[r2SCAN] orthorhombic CoNi3Cu2Al6 (#38), lead replacing aluminum (Pb_Al) (next to 6 Al, 2 Cu and 6 Ni), substitution level 1/12: substitutional energy = 2.99 eV
[SG4] AgCu8 (R-3), (10-11) surface, 3.8 Å film (remark: doubtful: it includes the strain energy of another functional's geometry): surface energy per unit area = 1.93 J/m²
[PBEsol] tetragonal Zr4CrZn3(110) slab (#123), slab thickness = 9.3 Å: net magnetic moment μ = 0.13 μ_B/atom
[PBEsol] cubic Ti3In(110) slab (#225), slab thickness = 4.6 Å (remark: doubtful: the cells may differ in a second way, such as a distortion that only some of them made, so their differences needn't come from the stated change): surface energy per unit area = 1.59 J/m²
[PET-OMat-S (machine-learned potential)] orthorhombic Cs2Pd3S4 (#69): enthalpy of formation = -0.78 eV atom⁻¹
[HSE06] monoclinic ordered In0.6Al0.1Ga0.3P0.4As0.6 (#6): average distance from Ga to its 4 nearest neighbors = 2.490 Å, average distance from Al to its 4 nearest neighbors = 2.469 Å
[PBEsol] Li2CaMgCl6 (R3), Sb substituting for Mg, 1 in 4: substitutional energy = 4.98 eV
[r2SCAN] ScCuGe (P31m), Si substituting for Ge (next to 3 Cu and 6 Sc), 1 in 9: a = 6.487 Å, c-axis lattice parameter = 3.960 Å, average of the 9 shortest interatomic distances from the doping site = 2.654 Å, relative change in mean atomic volume = -0.412 %